indium nitride (space group P63mc), (0001) I1 intrinsic stacking fault, stretched by 3% perpendicular to the plane, with the work term for that constant stress included by HSE06 on r2SCAN geometries (remark: not checked against measurements) => fault energy 37.2 mJ/m²
silicon (space group P63/mmc), prismatic-plane stacking fault on (11-20), fault vector 1/2[1-101] by HSE06 on r2SCAN geometries (remark: not checked against measurements) => fault energy 560 mJ/m²
GaAs (space group P63mc), inversion domain boundary of the type IDB* on (11-20) by PBEsol on r2SCAN geometries (remark: not checked against measurements) => fault energy 234 mJ/m²
molybdenum (space group Im-3m), (112) coherent twin boundary, in-plane biaxial strain of −2% (negative = compressive) by PBEsol on r2SCAN geometries (remark: not checked against measurements) => fault energy 539 mJ/m²